First-principles data

formula & case & method & remark & result \\
\hline
gas-phase dissociation MoMeCl4 → MoCl4 + CH3 & - & PBE0-D3(BJ)//ωB97X-D3(BJ) & not checked against measurements & energy required to break the bond at T = 0 K 0.96 eV \\
reaction 9/2 Mo(s) + CH3CH2I(g) → 2 Mo2C(s) + 1/2 MoI2(s) + 5/2 H2(g) & - & optB88-vdW//rev-vdW-DF2 & not checked against measurements & electronic energy change of the reaction, ΔE -1.21 eV; reaction Gibbs energy at 200 °C with all gaseous species at partial pressures of 1 bar -2.32 eV; reaction Gibbs energy at 300 °C with all gaseous species at partial pressures of 1 bar -2.45 eV; reaction Gibbs energy at 400 °C with all gaseous species at partial pressures of 1 bar -2.58 eV \\
gas-phase dissociative ionization e⁻ + AlMe3(AsH3) → AlMe2(AsH3) + CH3⁺ + 2 e⁻ & - & B2GP-PLYP-D3(BJ)//ωB97X-D3(BJ) & not checked against measurements & thermochemical threshold at 0 K 13.28 eV \\
CH3NCO(a) → CH3N(a) + CO(a) on the ruthenium (10-11) surface & - & harmonic transition-state theory on RPBE//rev-vdW-DF2 & - & base-10 logarithm of the forward reaction rate constant in s⁻¹ at 200 °C 9.7; base-10 logarithm of the forward reaction rate constant in s⁻¹ at 300 °C 10.3; base-10 logarithm of the forward reaction rate constant in s⁻¹ at 400 °C 10.8; common logarithm of the rate constant of the back reaction in s⁻¹ per site, at 300 °C and unit coverages -1.5; log10 of the reaction probability per incident gas molecule at 300 °C 0.0 \\
the reaction BCl* + H* → HCl* + B* on W(110) & - & optB88-vdW//rev-vdW-DF2 & the same calculation in rev-vdW-DF2 missed its lab check; the path may rise further; only an estimate, as no saddle converged; the top lies below the separated reactants or products & activation barrier from reactants adsorbed at infinite separation 0.22 eV \\
baddeleyite-type HfO2 & Si-N pair (Si(Hf)–N(i)), q = 0, S = 1/2, approximately C1 symmetry & r2SCAN on HSE06 geometries & this charge is never the stable one & total spin-up minus spin-down population of the Hf atoms 0.03 electrons; total spin-up minus spin-down population of the N atoms 0.71 electrons; total spin-up minus spin-down population of the O atoms 0.27 electrons; total spin-up minus spin-down population of the Si atoms -0.01 electrons \\
pristine (010) facet of Pnma NiSi (smallest lattice constant b) & Al atom (bonded to 3 Cl, and to Si of the surface) of intact adsorbed AlCl3, adsorbed at a surface density of 0.89 × 10¹⁴ per cm² & r2SCAN on r2SCAN+rVV10 geometries & the thin slab distorts; the surface is metastable, as it has a lower form & Bader atomic charge q(Al) in the electronic ground state 2.20 e; Bader charge of Al with the core hole (hole charge included) 1.48 e; increase in the adsorbate's Bader electron population with the core hole (an overestimate of the charge transfer) 1.41 \\
(001) face of silicon (2×1 structure, rest of the surface covered with H) & band of the rock of BH2 bonded to Ge and Si (mixed with the twist of BH2 bonded to Ge and Si; one mode per cell) at the reacting site after the step B2H6(g) → BH3* + BH3(g) (at the two atoms of one dimer (bare Si and bare Ge)), slab model with a cell area of 2.4 nm² & GGA-PBEsol & the product may have lower forms & harmonic frequency ω 571 cm⁻¹ \\